the gas-phase ion-pair formation e⁻ + AlH2(NH3) → AlH(NH3)⁺ + H⁻ + e⁻ / B2GP-PLYP-D3(BJ)//ωB97X-D3(BJ) (remark: not checked against measurements) / thermochemical reaction threshold ΔE(0 K) 8.41 eV
ionizing electron–molecule collision e + La(NH<sub>2</sub>) → NH<sub>2</sub> + La⁺ + 2e in the gas phase / r2SCAN-D4//ωB97X-D3(BJ) (remark: not checked against measurements; an atom's spin-orbit lowering may be too small) / thermochemical reaction threshold ΔE(0 K) 9.36 eV
gas-phase dissociative electron attachment e⁻ + Hnacnac → nacnac + H⁻, parent molecule: N,N'-dimethyl-2,4-pentanediimine (enamine), nacnac: the neutral radical of the N,N'-dimethyl-2,4-pentanediiminato ligand / PBE0-D3(BJ)//ωB97X-D3(BJ) (remark: not checked against measurements) / thermochemical reaction threshold ΔE(0 K) 3.22 eV
the gas-phase dissociative electron attachment e⁻ + C2F5CH=CH2 → CF3CF2CHCH + H⁻, parent molecule: 3,3,4,4,4-pentafluoro-1-butene / B2GP-PLYP-D3(BJ)//ωB97X-D3(BJ) (remark: not checked against measurements) / thermochemical reaction threshold ΔE(0 K) 4.23 eV
ionizing electron–C<sub>3</sub>H<sub>6</sub> collision producing C<sub>2</sub>H<sub>3</sub> + CH<sub>3</sub>⁺ + 2e in the gas phase, parent molecule: propene / B2GP-PLYP-D3(BJ)//ωB97X-D3(BJ) (remark: this method's mean absolute error is over its lab check's limit) / thermochemical reaction threshold ΔE(0 K) 14.02 eV
gas-phase dissociative electron attachment e⁻ + Mg(OH)(OiPr) → Mg(OH) + OiPr⁻ / B2GP-PLYP-D3(BJ)//ωB97X-D3(BJ) (remark: not checked against measurements) / thermochemical reaction threshold ΔE(0 K) 2.35 eV
gas-phase dissociative electron attachment e⁻ + Nb(NtBu)Cl3 → Nb(NtBu)Cl2⁻ + Cl / PBE0-D3(BJ)//ωB97X-D3(BJ) (remark: not checked against measurements; a ground state's spin is unsure) / thermochemical reaction threshold ΔE(0 K) 2.93 eV
the gas-phase dissociative electron attachment e⁻ + ZrCl4(OH2) → ZrCl3(OH2) + Cl⁻ / ωB97M-V//ωB97X-D3(BJ) (remark: not checked against measurements) / thermochemical reaction threshold ΔE(0 K) 1.13 eV